At the r²SCAN level, an In atom (bonded to 5 O; 2.81 Å from the defect) at interstitial H (charge -1; as a hydroxyl; nearest metals Zn at 2.4 Å, Zn at 2.4 Å, Zn at 2.5 Å, Zn at 2.5 Å and Ga at 2.6 Å) in low-density a-InGaZnO₄ (ρ = 4.75 g/cm³) (remark: not checked against measurements; a learned potential made the glass; it may ionize in a larger cell; metals trap two of the electrons, and in HSE06 such forms are almost never as stable as charge +1; without the cell's charged background, about 0.2 eV higher per unit of positive charge; with the core hole its sign may differ) shows an initial-state In 1s binding-energy shift (relative to its element's mean in the defect-free film) of -0.41 eV and an initial-state In 1s binding-energy shift (relative to the same atom without the defect) of -0.12 eV.
At the r²SCAN level, an In atom (bonded to 6 O; 3.83 Å from the defect) at interstitial H (charge -1; as H on metal; nearest metals In at 1.9 Å, In at 1.9 Å, Ga at 2.8 Å, Ga at 2.9 Å and In at 3.2 Å) in amorphous In-Ga-Zn-O (In:Ga:Zn = 4:2:3) (remark: not checked against measurements; a learned potential made the glass; usually not the lowest form at this charge; without the cell's charged background, about 0.2 eV higher per unit of positive charge; with the core hole its sign may differ) shows an initial-state In 1s binding-energy shift (relative to its element's mean in the defect-free film) of -0.25 eV and an initial-state In 1s binding-energy shift (relative to the same atom without the defect) of 0.08 eV.
According to r²SCAN, an In atom (bonded to 6 O; 3.85 Å from the defect) at an O vacancy holding one H (charge +1; as H on metal; the missing O was bonded to 2 In and 2 Ga; nearest metals Ga at 2.0 Å, In at 2.1 Å, Ga at 2.3 Å, In at 2.7 Å and Ga at 3.3 Å) in amorphous In-Ga-O with In:Ga = 3:1 (remark: not checked against measurements; a learned potential made the glass; without the cell's charged background, about 0.2 eV higher per unit of positive charge; with the core hole its sign may differ) has an initial-state In 1s binding-energy shift (relative to its element's mean in the defect-free film) of -0.30 eV and an initial-state In 1s binding-energy shift (relative to the same atom without the defect) of -0.01 eV.